Calculated properties

Calculations on the initially clean α-Al2O3(0001) surface after adsorption of 10.2 HCl molecules per nm² (surface area of 1.37 nm² per cell) with r2SCAN+rVV10 (remark: a rebuilt layer, which a real surface needn't reach; from a provisional projection) yield an arithmetic mean of the Cl-Al ICOHP over added Cl atoms bonded to 1 Al of -6.97 eV and a mean Cl-Al bond order (ICOBI) for added Cl bonded to 1 Al of 0.83.
With LC-ωPBE-D3(BJ)/SMD//B3LYP-D4, we obtain for the wet-etch step in which aqueous OH⁻ cleaves the Ge-H bond of the Ge cluster model GeH(GeH3)F-H (explicit solvation by 3 further H2O, 1 mol dm⁻³ etchant, by an associative mechanism) (remark: this method missed its lab check) a relative Gibbs energy of the pre-reactive complex (25 °C, separated reactants as zero) of 35.8 kJ/mol, a G_rel of the 1st intermediate (adduct, T = 25 °C, referenced to separated reactants) of 2.0 kJ/mol, a ΔG(separated reactants → Int2) at 25 °C, with the bond cleaved and a new substituent on the central atom of 100.4 kJ/mol and a Gibbs free energy of the product complex relative to the separated reactants at 25 °C of -16.4 kJ/mol.
Calculations on (0001) cleavage with Zr replacing Co atoms at the fracture plane in Co in P6_3/mmc (Zr areal density 4.78 nm⁻², i.e. 1 per 4 in-plane primitive cells, uncharged cell, interlayer spacing 1.98 Å at the cut) with RPBE on rescaled PBEsol geometries (remark: the same calculation in PBEsol missed its lab check) yield a change in relaxed cleavage energy per zirconium atom (energy of segregation from the crystal to the cleaved surface, negative means embrittlement) of -0.94 eV and a relative change in relaxed cleavage energy compared with the pristine crystal of -18.0 %.
With a collision-limit estimate on r2SCAN-D4//PBE0-D3(BJ), we obtain for the gas-phase reaction CHBr3 → CBr3 + H (remark: not checked against measurements) a log10 of an upper bound on the high-pressure rate constant in s⁻¹ at 200 °C of -23.6, a log10 of an upper bound on the high-pressure rate constant in s⁻¹ at 300 °C of -16.5 and a log10 of an upper bound on the high-pressure rate constant in s⁻¹ at 400 °C of -11.5.
Calculations on wurtzite-type Al0.67Sc0.33N with boron substituted on 16.7% of the cation sites (zero external stress, single Al24Sc16B8N48 SQS cell, lowest-lying free (unconstrained) switching path found, 48-f.u. cell) with DFT-r2SCAN (remark: not checked against measurements) yield a ferroelectric switching energy barrier of 56.4 meV per formula unit.
With LAK on r2SCAN geometries, we obtain for an O atom (bonded to 1 Ga and 3 Zn at 1.85 to 2.18 Å) in a-InGaZnO4 (low density, 4.75 g/cc) (pristine, quenched model 3) (remark: such values missed their lab check; a learned potential made the glass) a ¹⁷O quadrupolar coupling constant C_Q of -3.06 MHz.
With PBEsol ΔSCF on r2SCAN+rVV10 geometries, we obtain for a C atom (in C12H30HfN3; bonded to 3 H and C; one of 6 alike) of the adsorbed product of the step O-H* + Hf(NEt2)4 → O-Hf(NEt2)3* + HNEt2 on OH-terminated m-HfO2(-111) (terminal OH: 2.3 nm⁻², bridging OH: 2.3 nm⁻²) (at a coverage of 0.76/nm²) (remark: its lab check passed, but had no case like this; the product may have lower forms) a C 1s core ionization energy (relative to the vacuum level of the surface with no adsorbate, calibrated using one experimental peak) of 289.62 eV.
Calculations on the initial uptake of tricarbonyl(1,3-cyclohexadiene)ruthenium after the inhibitor aniline (100 Pa; a layer with a one-molecule gap in each cell wherever it stays) on clean Ru(0001) vs. amorphous SiO2 with 4.1 OH/nm² (partial pressure of the precursor: 10 Pa) with transition-state theory on rev-vdW-DF2//r2SCAN+rVV10 (no better than guessing on published processes) (remark: this method missed its lab check on sticking probabilities; first steps on ideal surfaces, not a film's selectivity; one patch of a glass that a learned potential made; the limits are for a further step that takes 1 s or no time; the slab has a lower form; this approach missed its lab check on selectivity; uptake on Ru(0001) may be too high; uptake on SiO2 may be too low) yield a lower bound on log10 of the ratio of uptake rates, Ru(0001) to SiO2, at 150 °C of 5.1, a lower bound on log10 of the ratio of uptake rates, Ru(0001) to SiO2, at 250 °C of 5.2, a lower bound on log10 of the ratio of uptake rates, Ru(0001) to SiO2, at 350 °C of 5.3, an upper end of the range of log10(rate on Ru(0001) / rate on SiO2) for uptake at 150 °C of 14.5, an upper end of the range of log10(rate on Ru(0001) / rate on SiO2) for uptake at 250 °C of 14.6 and an upper end of the range of log10(rate on Ru(0001) / rate on SiO2) for uptake at 350 °C of 12.9.
With rev-vdW-DF2, we obtain for N2O(ads) on clean W(110) (associative (non-dissociative) adsorption at 0.88 nm⁻²) (remark: the same calculation in r2SCAN+rVV10 missed its lab check; at best metastable, as a reacted form is lower in r2SCAN+rVV10) an adsorption energy (negative if bound) of -2.73 eV.
With optB88-vdW//rev-vdW-DF2, we obtain for the reaction (Cp)* → cyclo[CCHCHCHCH]* + H* on Ru/Si-terminated CsCl-type RuSi(110) (remark: the same calculation in rev-vdW-DF2 missed its lab check; the barrier may be too low, as DFT didn't follow the whole path) an activation energy from the adsorbed reactant of 1.15 eV.
Calculations on solid Hf(acac)3(OiPr) (molecular crystal, space group Pna21, 4 formula units per primitive cell, hypothetical packing copied from the Zr analogue) with r2SCAN-D4//rev-vdW-DF2 (remark: the same calculation in rev-vdW-DF2 missed its lab check on differences between like compounds) yield an E_sub (no ZPE or thermal corrections) of 136.9 kJ/mol, a sublimation enthalpy at 298 K from the static energy with a −2RT correction of 131.9 kJ/mol and a D4 dispersion correction to the static sublimation energy of 87.9 kJ/mol.
Calculations on an O atom (bonded to 1 In and 2 Ga; 3.10 Å from the defect) at an O vacancy holding two H (charge 0; as two H on metals; the missing O was bonded to 3 In and 1 Ga; nearest metals Ga at 1.8 Å, In at 2.3 Å, In at 2.7 Å, In at 2.7 Å and In at 3.4 Å) in amorphous In-Ga-Zn oxide (In:Ga:Zn = 3:1:1) with HSE06 on r2SCAN geometries (remark: such values missed their lab check; a learned potential made the glass) yield a ¹⁷O quadrupolar coupling constant C_Q of 5.13 MHz.
Calculations on the reaction Al* + 3 F* + 3 Sn(acac)2(g) → Al(acac)3(g) + 3 SnF(acac)(g) at the added Al atom (originally bonded to 5 F) on AlF3/α-AlF3(01-12) with one AlF3 unit added (surface area of 1.92 nm² per cell) with ωB97M-V//r2SCAN+rVV10 (remark: r2SCAN+rVV10 missed its lab check on which materials etch) yield a ΔE_overall per atom removed of 1.53 eV.
Calculations on the reaction BuCCH → C6H9* + H* (by C-H scission, with the H going to the surface's N; BuCCH = 1-hexyne) on TiN (100), bare (A = 1.16 nm² per cell) with r2SCAN+rVV10 yield a length of the new H-N bond in the product of 1.04 Å.
With one-shot HSE06 on r2SCAN+rVV10 orbitals and geometries, we obtain for a free-standing (110) film of 6 cation layers cut from tetragonal (P42/nmc) ZrO2 (indexed on a 3.6 × 3.6 × 5.2 Å cell, 1×2 cell, bare, held to its symmetry) (remark: not checked against measurements) a ΔE_bulk of the parent phase relative to the m-phase (P21/c) of 96.6 meV per cation.
Calculations on single Sc atom on unsupported 1H-phase WSe2 monolayer with one W atom removed (adsorbed from above) with r2SCAN+rVV10 (remark: this method missed its lab check) yield a z − z_mid, with z_mid the mid-plane of the sheet of 2.64 Å.
With r2SCAN+rVV10, we obtain for rutile-phase TiO2 containing 1 Mg and 2 Sb in place of Ti atoms per 8 formula units (stress-free Imm2 phase, lowest-energy configuration sampled) (remark: not checked against measurements) an average bond length dav of Ti of 1.948 Å, a minimum Ti bond distance d_min of 1.824 Å, an effective number of neighbours coordinating titanium of 5.7, a maximum displacement d_max of Ti from its ideal site of 0.18 Å, an average bond length dav of Sb of 1.980 Å and a minimum Sb bond distance d_min of 1.950 Å.
With ωB97M-V/C-PCM//B3LYP-D4, we obtain for the aqueous oxidation of the Si-Si bond of SiH(SiH3)F-SiH3 (a cluster model of silicon) by HO2⁻ (3 further explicit waters, etchant at 1 mol/L, multistep oxidation) (remark: this method missed its lab check; no saddle was found, so a constrained structure stands in for it) a free energy of the Si–O bond-forming transition state TS1 relative to the isolated reactants at 25 °C of 20.3 kJ/mol.
With DFT-r2SCAN, we obtain for an O atom (bonded to 4 In; 3.17 Å from the defect) at interstitial H (charge -1; as a hydroxyl; nearest metals In at 2.3 Å, Zn at 2.4 Å, In at 2.6 Å, In at 2.7 Å and In at 3.4 Å) in amorphous mixed oxide of indium, gallium and zinc in the atomic proportions 4:1:1 (remark: such values missed their lab check; a learned potential made the glass; it may ionize in a larger cell; metals trap two of the electrons, and in HSE06 such forms are almost never as stable as charge +1; includes a lasting rearrangement of the glass) a ¹⁷O quadrupolar coupling constant C_Q of 2.07 MHz and an asymmetry parameter of the nuclear quadrupole interaction of 0.42.
With transition-state theory on optB88-vdW//r2SCAN+rVV10, we obtain for the reaction Ru(C6H6)(chd) → C12H13Ru* + H* (by C-H scission; Ru(C6H6)(chd) = (benzene)(1,3-cyclohexadiene)ruthenium) at a full inhibitor layer of acetic acid (bound by AcOH → C2H3O2* + ½ H2; 7.6 per nm²), less one molecule per cell, on bare Ru(0001) (1.57 nm² cell, gas at 10 Pa) (remark: not checked against measurements; assumes that the H is carried off; with estimated vibrations) a log10 of net reaction events per site per second at 150 °C, disregarding competing reactions of -22.4, a log10 of net reaction events per site per second at 250 °C, disregarding competing reactions of -18.4 and a log10 of net reaction events per site per second at 350 °C, disregarding competing reactions of -15.6.
Calculations on a Zn atom (neighbours O at 1.89, 1.92, 2.03 and 2.13 Å; H at 1.80 Å; nearest metal Zn at 2.94 Å; 1.8 Å from the defect) at interstitial H (charge 0; as H on metal; nearest metals Zn at 1.8 Å, In at 2.0 Å, Zn at 3.1 Å, In at 3.1 Å and Zn at 3.1 Å) in amorphous mixed oxide of indium, gallium and zinc in the atomic proportions 4:2:3 with DFT-r2SCAN (remark: a learned potential made the glass; the structure isn't a minimum in HSE06; the isotropic part lacks core polarization; this form is never the stable one in HSE06) yield an a_iso(⁶⁷Zn) of -55.4 MHz, a smallest-magnitude ⁶⁷Zn A-tensor principal component of -42.9 MHz, an intermediate-magnitude principal component of the zinc-67 hyperfine interaction of -48.1 MHz and a principal value of A(⁶⁷Zn) with the largest magnitude of -75.2 MHz.
With dielectric-dependent range-separated hybrid r2SCAN, we obtain for vacancy–substitutional complex V_Se–Nb_Mo in a freestanding 2H-MoSe2 sheet (remark: such values missed their lab check) an acceptor level (1-/0) above Ev of 0.88 eV, an acceptor level (1-/0) below Ec of 1.56 eV and an ε(0/-1) vs. vacuum of -5.11 eV.
With r2SCAN on HSE06 geometries, we obtain for interstitial hydrogen (H_{i}) in ordered Hf0.5Zr0.5O2 in Pc (polar orthorhombic phase, Hf and Zr in alternate (001) planes, charge 0, spin 1/2, about C1 symmetry, nucleus: Zr with 7 O at 2.05 to 2.25 Å, 3.53 Å from the atom with the most spin) (remark: not checked against measurements; this charge is never the stable one) a quadrupole interaction constant eQV_zz/h for zirconium-91 of -21.5 MHz.
With a collision-limit estimate on CCSD(T)//PBE0-D3(BJ), we obtain for the gas-phase reaction SbCl2(OiPr) → SbCl2 + OiPr (remark: not checked against measurements) a log10 of an upper bound on the high-pressure rate constant in s⁻¹ at 200 °C of -15.7, a log10 of an upper bound on the high-pressure rate constant in s⁻¹ at 300 °C of -9.5 and a log10 of an upper bound on the high-pressure rate constant in s⁻¹ at 400 °C of -5.1.